PBE predicts that ordered ZnTe0.5Se0.5 (P-4m2) (+1% biaxial strain in the (100) plane) has an energy relative to the unstrained cell of 1.560 meV/atom and a mean in-plane stress, positive in tension of 0.939 GPa.